{"compound": "amorphous MoO3 with 4.1 OH per nm² (a model of molybdenum's native oxide)", "system": "reaction butanal → butanal* (bound by its C and its O), 1.46 nm² cell, gas at 10 Pa", "method": "transition-state theory on optB88-vdW//r2SCAN+rVV10", "remark": "r2SCAN+rVV10 missed its lab check on sticking probabilities; a lower path may exist; one patch of a glass that a learned potential made; the product can fall back, so it assumes a further step that takes 1 s; with estimated vibrations", "log10 of the net turnover frequency in s⁻¹ at 150 °C, neglecting competing reactions": -8.3, "log10 of the net turnover frequency in s⁻¹ at 250 °C, neglecting competing reactions": -9.4, "log10 of the net turnover frequency in s⁻¹ at 350 °C, neglecting competing reactions": -10.2, "log10 of the net turnover frequency in s⁻¹ at 450 °C, neglecting competing reactions": -10.8}
{"compound": "amorphous HfO2 with 6.7 OH per 100 Å² of surface", "system": "reaction C5H13O2Si* + H2O → C5H14O3Si + H* at a full inhibitor layer of trimethoxy(propyl)silane (bound by Si(nPr)(OMe)3 + H* → SiC5H13O2* + CH4O; 2.5 per nm²), 1.19 nm² supercell, gas pressure 10 Pa", "method": "transition-state theory on r2SCAN+rVV10", "remark": "this method missed its lab check on layers' densities and losses; a higher saddle may lie on the way; one patch of a glass that a learned potential made; the loss may only thin the layer; with estimated vibrations", "log10 of the net turnover frequency in s⁻¹ at 150 °C, neglecting competing reactions": -8.3, "log10 of the net turnover frequency in s⁻¹ at 250 °C, neglecting competing reactions": -6.6, "log10 of the net turnover frequency in s⁻¹ at 350 °C, neglecting competing reactions": -5.5, "log10 of the net turnover frequency in s⁻¹ at 450 °C, neglecting competing reactions": -4.7}
{"compound": "a-Si3N4 with 4.3 NH2/nm² and 4.3 NH/nm²", "system": "reaction N-H* + MoO2Cl2 → N-MoO2Cl* + HCl at a full inhibitor layer of butanoic acid (bound by nPrCOOH + NH2* → C4H7O2* + NH3; 4.3 per nm²), less one molecule per cell,, 1.16 nm² supercell, gas pressure 10 Pa", "method": "transition-state theory on ωB97M-V//r2SCAN+rVV10", "remark": "not checked against measurements; its edge-sharing tetrahedra may be unusually reactive; one patch of a glass that a learned potential made; the slab has a lower form; with estimated vibrations", "log10 of the net turnover frequency in s⁻¹ at 250 °C, neglecting competing reactions": -6.4, "log10 of the net turnover frequency in s⁻¹ at 400 °C, neglecting competing reactions": -5.1, "log10 of the net turnover frequency in s⁻¹ at 550 °C, neglecting competing reactions": -4.3}
{"compound": "clean TiN(100) surface", "system": "reaction [C4H9N]H* + Ru(EtCp)2 → [C4H9N]Ru(EtCp)* + EtCpH (Ru(EtCp)2 = bis(ethylcyclopentadienyl)ruthenium) at a full inhibitor layer of butylamine (bound by BuNH2 → C4H10N* + ½ H2; 5.6 per nm²), less one molecule per cell,, 1.78 nm² supercell, gas pressure 10 Pa", "method": "transition-state theory on optB88-vdW//r2SCAN+rVV10", "remark": "not checked against measurements; a lower path may exist; from a constrained structure, not a true saddle; the final products' energy is unknown; with estimated vibrations", "log10 of the net turnover frequency in s⁻¹ at 150 °C, neglecting competing reactions": -63.5, "log10 of the net turnover frequency in s⁻¹ at 250 °C, neglecting competing reactions": -51.6, "log10 of the net turnover frequency in s⁻¹ at 350 °C, neglecting competing reactions": -43.4}
{"compound": "amorphous SiO2 with 4.1 OH per nm², carrying the product of O-H* + Ru(tmm)(CO)3 → O-Ru(CO)3(tmm·H)*", "system": "reaction Ru(CO)3(tmm·H)* + H2 → RuH(CO)3(tmm·H)* + H* (with that H on an atom that held the fragment), 1.45 nm² cell, gas at 10 Pa", "method": "transition-state theory on r2SCAN+rVV10", "remark": "not checked against measurements; a by-product's leaving isn't counted; a product has no bond to the surface, and might desorb; one patch of a glass that a learned potential made; other bonds change too; the product can fall back, so it assumes a further step that takes 1 s; the slab has a lower form; with estimated vibrations", "log10 of the net turnover frequency in s⁻¹ at 150 °C, neglecting competing reactions": -12.5, "log10 of the net turnover frequency in s⁻¹ at 250 °C, neglecting competing reactions": -9.6, "log10 of the net turnover frequency in s⁻¹ at 350 °C, neglecting competing reactions": -8.2, "log10 of the net turnover frequency in s⁻¹ at 450 °C, neglecting competing reactions": -8.5}
{"compound": "clean Ru(0001)", "system": "reaction Hf(OtBu)4 → C16H35HfO4* + H* (by C-H scission; Hf(OtBu)4 = tetrakis(tert-butoxo)hafnium) at a full inhibitor layer of 3-hexyne (bound by hexyne → C6H9* + ½ H2; 3.2 per nm²), 1.57 nm² supercell, gas pressure 10 Pa", "method": "transition-state theory on optB88-vdW//r2SCAN+rVV10", "remark": "not checked against measurements; an unconfirmed saddle; assumes that the H is carried off; the inhibitors move aside, over an unknown barrier; with estimated vibrations", "log10 of the net turnover frequency in s⁻¹ at 150 °C, neglecting competing reactions": -18.6, "log10 of the net turnover frequency in s⁻¹ at 250 °C, neglecting competing reactions": -16.2, "log10 of the net turnover frequency in s⁻¹ at 350 °C, neglecting competing reactions": -14.5}
{"compound": "hydroxylated monoclinic ZrO2(-111), with 4.5 bridging OH per nm²", "system": "reaction Hf(MeCp)2Me(OMe) → Hf(MeCp)2(OMe)* + Me* (Hf(MeCp)2Me(OMe) = methoxo(methyl)bis(methylcyclopentadienyl)hafnium), 1.33 nm² cell, gas at 10 Pa", "method": "transition-state theory on rev-vdW-DF2//r2SCAN+rVV10", "remark": "this method missed its lab check on sticking probabilities; includes a rearrangement of the surface; the product can fall back, so it assumes a further step that takes 1 s; with estimated vibrations", "log10 of the net turnover frequency in s⁻¹ at 150 °C, neglecting competing reactions": -4.8, "log10 of the net turnover frequency in s⁻¹ at 250 °C, neglecting competing reactions": -7.2, "log10 of the net turnover frequency in s⁻¹ at 350 °C, neglecting competing reactions": -8.8, "log10 of the net turnover frequency in s⁻¹ at 450 °C, neglecting competing reactions": -9.9}
{"compound": "amorphous Ta2O5 with 4.7 OH per 100 Å² of surface", "system": "reaction [C2H5O]* + Ru(tmm)(CO)3 → [C2H5O]Ru(tmm)(CO)2* + CO (Ru(tmm)(CO)3 = tricarbonyl(trimethylenemethane)ruthenium) at a full inhibitor layer of ethanol (bound by EtOH + OH* → C2H5O* + H2O; 4.7 per nm²), 1.27 nm² supercell, gas pressure 10 Pa", "method": "transition-state theory on HSE06-D3(BJ)//r2SCAN+rVV10", "remark": "not checked against measurements; from a constrained structure, not a true saddle; one patch of a glass that a learned potential made; the slab has a lower form; the true top may be higher; with estimated vibrations", "log10 of the net turnover frequency in s⁻¹ at 150 °C, neglecting competing reactions": -21.9, "log10 of the net turnover frequency in s⁻¹ at 250 °C, neglecting competing reactions": -17.9, "log10 of the net turnover frequency in s⁻¹ at 350 °C, neglecting competing reactions": -15.1}
{"compound": "amorphous Al2O3 with 7.2 OH per 100 Å² of surface", "system": "reaction O-H* + Si2H6 → O-SiH3* + SiH4, 1.11 nm² supercell, gas pressure 10 Pa", "method": "transition-state theory on r2SCAN+rVV10", "remark": "this method missed its lab check on sticking probabilities; includes a surface proton's move; one patch of a glass that a learned potential made; other bonds change too; the slab has a lower form", "log10 of the net turnover frequency in s⁻¹ at 150 °C, neglecting competing reactions": -4.4, "log10 of the net turnover frequency in s⁻¹ at 250 °C, neglecting competing reactions": -3.6, "log10 of the net turnover frequency in s⁻¹ at 350 °C, neglecting competing reactions": -3.0, "log10 of the net turnover frequency in s⁻¹ at 450 °C, neglecting competing reactions": -2.6}
{"compound": "clean Cu(111)", "system": "reaction Zr(NMe2)4 → Zr(NMe2)3* + NMe2* (Zr(NMe2)4 = tetrakis(dimethylamido)zirconium) at a full inhibitor layer of butanethiol (bound by BuSH → C4H9S* + ½ H2; 6.1 per nm²), less one molecule per cell,, 1.48 nm² supercell, gas pressure 10 Pa", "method": "transition-state theory on optB88-vdW//r2SCAN+rVV10", "remark": "not checked against measurements; a higher saddle may lie on the way; a product has no bond to the surface, and might desorb; a surface atom is drawn up, over an unknown barrier; an unconfirmed saddle; the product can fall back, so it assumes a further step that takes 1 s; with estimated vibrations", "log10 of the net turnover frequency in s⁻¹ at 150 °C, neglecting competing reactions": -37.6, "log10 of the net turnover frequency in s⁻¹ at 250 °C, neglecting competing reactions": -33.6, "log10 of the net turnover frequency in s⁻¹ at 350 °C, neglecting competing reactions": -31.0}
{"compound": "amorphous TiO2 with 4.1 OH per nm²", "system": "reaction MoF6 → MoF5* + F*, 1.46 nm² cell, gas at 10 Pa", "method": "transition-state theory on ωB97M-V//r2SCAN+rVV10", "remark": "r2SCAN+rVV10 missed its lab check on sticking probabilities; a lower path may exist; one patch of a glass that a learned potential made; the product can fall back, so it assumes a further step that takes 1 s", "log10 of the net turnover frequency in s⁻¹ at 150 °C, neglecting competing reactions": 2.3, "log10 of the net turnover frequency in s⁻¹ at 250 °C, neglecting competing reactions": -0.5, "log10 of the net turnover frequency in s⁻¹ at 350 °C, neglecting competing reactions": -2.4, "log10 of the net turnover frequency in s⁻¹ at 450 °C, neglecting competing reactions": -3.8}
{"compound": "bare W(110)", "system": "reaction Hf(NMe2)4 → Hf(NMe2)3* + NMe2* (Hf(NMe2)4 = tetrakis(dimethylamido)hafnium) at a full inhibitor layer of methanesulfonic acid (bound by MeSO3H → CH3SO3* + ½ H2; 6.1 per nm²), less one molecule per cell,, 1.48 nm² cell, gas at 10 Pa", "method": "transition-state theory on rev-vdW-DF2//r2SCAN+rVV10", "remark": "not checked against measurements; a lower path may exist; from a constrained structure, not a true saddle; its electronic state is in doubt; the final products' energy is unknown; the inhibitors move aside, over an unknown barrier; with estimated vibrations", "log10 of the net turnover frequency in s⁻¹ at 150 °C, neglecting competing reactions": -41.8, "log10 of the net turnover frequency in s⁻¹ at 250 °C, neglecting competing reactions": -35.1, "log10 of the net turnover frequency in s⁻¹ at 350 °C, neglecting competing reactions": -30.6}
{"compound": "Cu2O(100) with bridging OH at an areal density of 5.6/nm², standing in for copper's native oxide", "system": "reaction [C2H3O2]* + HfCl4 → Cl* + [C2H3O2]HfCl3* at a full inhibitor layer of acetic acid (bound by AcOH + OH* → C2H3O2* + H2O; 5.6 per nm²), less one molecule per cell,, 1.43 nm² supercell, gas pressure 10 Pa", "method": "transition-state theory on optB88-vdW//r2SCAN+rVV10", "remark": "not checked against measurements; the product can fall back, so it assumes a further step that takes 1 s; with estimated vibrations", "log10 of the net turnover frequency in s⁻¹ at 150 °C, neglecting competing reactions": -5.4, "log10 of the net turnover frequency in s⁻¹ at 250 °C, neglecting competing reactions": -4.4, "log10 of the net turnover frequency in s⁻¹ at 350 °C, neglecting competing reactions": -4.0}
{"compound": "bare Mo(110)", "system": "reaction Ru(EtCp)2 → Ru(EtCp)* + EtCp* (Ru(EtCp)2 = bis(ethylcyclopentadienyl)ruthenium) at a full inhibitor layer of butanal (bound by butanal → C4H7O* + ½ H2; 5.9 per nm²), less one molecule per cell,, 1.54 nm² cell, gas at 10 Pa", "method": "transition-state theory on r2SCAN+rVV10", "remark": "not checked against measurements; from a constrained structure, not a true saddle; the final products' energy is unknown; the inhibitors move aside, over an unknown barrier; with estimated vibrations", "log10 of the net turnover frequency in s⁻¹ at 150 °C, neglecting competing reactions": -74.8, "log10 of the net turnover frequency in s⁻¹ at 250 °C, neglecting competing reactions": -60.8, "log10 of the net turnover frequency in s⁻¹ at 350 °C, neglecting competing reactions": -51.3}
{"compound": "AlN(0001) with 3/4 ML NH2 and 1/4 ML NH3 on the top-layer Al atoms", "system": "reaction N-H* + Ru(acac)2(CO)2 → N-Ru(acac)(CO)2* + Hacac (Ru(acac)2(CO)2 = bis(acetylacetonato)dicarbonylruthenium), 1.00 nm² supercell, gas pressure 10 Pa", "method": "transition-state theory on HSE06-D3(BJ)//r2SCAN+rVV10", "remark": "r2SCAN+rVV10 missed its lab check on sticking probabilities; a higher saddle may lie on the way; crowded by its periodic images; no saddle was found; the polar slab has an unscreened field", "log10 of the net turnover frequency in s⁻¹ at 150 °C, neglecting competing reactions": -9.2, "log10 of the net turnover frequency in s⁻¹ at 250 °C, neglecting competing reactions": -7.8, "log10 of the net turnover frequency in s⁻¹ at 350 °C, neglecting competing reactions": -6.8, "log10 of the net turnover frequency in s⁻¹ at 450 °C, neglecting competing reactions": -6.1}
{"compound": "clean C54-TiSi2(001)", "system": "reaction Ru(cymene)(chd) → Ru(cymene)* + chd* (with further changes of bonds; Ru(cymene)(chd) = (1,3-cyclohexadiene)(p-cymene)ruthenium), 1.57 nm² supercell, gas pressure 10 Pa", "method": "transition-state theory on rev-vdW-DF2//r2SCAN+rVV10", "remark": "this method missed its lab check on sticking probabilities; a higher saddle may lie on the way; crowded by its periodic images; its electronic state is in doubt; other bonds change too; the adsorbed molecule has a nearly broken bond; the slab has a lower form; with estimated vibrations", "log10 of the net turnover frequency in s⁻¹ at 150 °C, neglecting competing reactions": 4.1, "log10 of the net turnover frequency in s⁻¹ at 250 °C, neglecting competing reactions": 4.1, "log10 of the net turnover frequency in s⁻¹ at 350 °C, neglecting competing reactions": 4.1, "log10 of the net turnover frequency in s⁻¹ at 450 °C, neglecting competing reactions": 4.0}
{"compound": "H-terminated Si(100)-(2×1), one H per surface dimer atom", "system": "reaction Si-H* + RuCpEt(CO)2 → Si-RuEt(CO)2* + CpH (RuCpEt(CO)2 = dicarbonyl(cyclopentadienyl)(ethyl)ruthenium), 1.18 nm² supercell, gas pressure 10 Pa", "method": "transition-state theory on r2SCAN+rVV10", "remark": "this method missed its lab check on sticking probabilities", "log10 of the net turnover frequency in s⁻¹ at 150 °C, neglecting competing reactions": -16.5, "log10 of the net turnover frequency in s⁻¹ at 250 °C, neglecting competing reactions": -13.4, "log10 of the net turnover frequency in s⁻¹ at 350 °C, neglecting competing reactions": -11.3, "log10 of the net turnover frequency in s⁻¹ at 450 °C, neglecting competing reactions": -9.7}